{"formula": "PtSe₂ (platinum selenide)", "sg": "P3̄m1", "case": "decohesion between adjacent (0001) planes, 1T, interplanar spacing at the cut 2.70 Å, Se outermost on both halves", "xc": "r²SCAN+rVV10", "remark": "not checked against measurements", "relaxed work of separation W_sep in the 1×1 surface cell (both surfaces combined) [J/m^2]": 0.382, "ideal work of separation W_sep to create two unrelaxed surfaces [J/m^2]": 0.385, "peak tensile stress in unrelaxed cleavage [GPa]": 1.54, "separation δ at maximum traction [Å]": 0.9}
{"formula": "RuO2", "sg": "P42/mnm", "case": "cleavage on the (101) plane, rutile-type structure, cut between atomic planes 0.99 Å apart, with O outermost on both sides", "xc": "RPBE on rescaled r²SCAN geometries", "remark": "not checked against measurements", "relaxed work of separation W_sep in the 1×1 surface cell (both surfaces combined) [J/m^2]": 1.921}
{"formula": "BP", "sg": "F4̄3m", "case": "decohesion between adjacent (111) planes, interplanar spacing 1.96 Å at the cut, asymmetric B/P terminations, 3.21 × 5.55 Å reconstruction cell", "xc": "HSE06 on r²SCAN geometries", "remark": "not checked against measurements; may be of another magnetic state; may depend on the slab's thickness", "relaxed cleavage energy (sum over both faces, most stable structure found in r2SCAN) [J/m^2]": 5.07}
{"formula": "CoAl intermetallic", "sg": "Pm3̄m", "case": "decohesion between adjacent (110) planes, cleavage across an interplanar gap of 1.99 Å, exposing Co and Al atoms on each side", "xc": "r2SCAN", "remark": "not checked against measurements", "relaxed work of separation W_sep in the 1×1 surface cell (both surfaces combined) [J/m^2]": 4.86}
{"formula": "Rh", "sg": "Fm3̄m", "case": "decohesion at a (111) layer of niobium atoms substituting for rhodium, Nb coverage 4.0 atoms nm⁻² or 1 per 4 primitive 1×1 cells, no net cell charge, cleavage through a 2.19 Å interlayer gap", "xc": "r2SCAN", "remark": "not checked against measurements; r2SCAN probably overstates the clean faces' magnetism", "relaxed work of separation W_sep (both surfaces combined) [J/m^2]": 4.76}
{"formula": "TiO₂ (titanium oxide)", "sg": "I4₁/amd", "case": "decohesion between adjacent (110) planes, anatase structure, cut between atomic planes 1.34 Å apart, with Ti and O outermost on both sides", "xc": "r²SCAN+rVV10 on r²SCAN geometries", "remark": "not checked against measurements; may depend on the slab's thickness; the clean faces are a reconstruction, which may need heat to form", "relaxed work of separation W_sep in the 1×1 surface cell (both surfaces combined) [J/m^2]": 2.73}
{"formula": "Si", "sg": "P6₃/mmc", "case": "decohesion between adjacent (0001) planes, hexagonal-diamond structure, cut between atomic planes 2.37 Å apart, reconstructed in a cell of 3.83 × 6.63 Å", "xc": "HSE06 on r²SCAN geometries", "remark": "not checked against measurements; may depend on the slab's thickness", "relaxed cleavage energy (sum over both faces, most stable structure found in r2SCAN) [J/m^2]": 2.98}
{"formula": "Cu", "sg": "Fm-3m", "case": "cleavage through a sheet of S on Cu sites in the (111) plane, 18.09 S per nm² or 1 per primitive cell of the plane, neutral cell, cut between atomic planes 2.06 Å apart", "xc": "r²SCAN+rVV10 on r²SCAN geometries", "remark": "not checked against measurements", "relaxed work of separation W_sep (both surfaces combined) [J/m^2]": 1.443}
{"formula": "PdSi (palladium silicide)", "sg": "Pnma", "case": "decohesion between adjacent (100) planes, MnP type, b < a < c, corrugated cleavage with the two halves interlocking by 0.03 Å, Pd-terminated on both sides", "xc": "PBEsol on rescaled r²SCAN geometries", "remark": "not checked against measurements", "relaxed work of separation W_sep in the 1×1 surface cell (both surfaces combined) [J/m^2]": 3.46}
{"formula": "GaP (gallium phosphide)", "sg": "F4̄3m", "case": "decohesion between adjacent (111) planes, cleaved along a stepped path, lateral cell parameters 7.71 Å, 7.71 Å and 60°", "xc": "HSE06 on r²SCAN geometries", "remark": "not checked against measurements; may depend on the slab's thickness", "relaxed cleavage energy (sum over both faces, most stable structure found in r2SCAN) [J/m^2]": 2.25}
{"formula": "HfO₂ (hafnium oxide)", "sg": "P4₂/nmc", "case": "decohesion between adjacent (100) planes, tetragonal structure, cleavage between layers 1.79 Å apart, with Hf and O in the outermost layer of each surface", "xc": "r²SCAN+rVV10 on r²SCAN geometries", "remark": "not checked against measurements; may depend on the slab's thickness", "relaxed work of separation W_sep in the 1×1 surface cell (both surfaces combined) [J/m^2]": 3.55}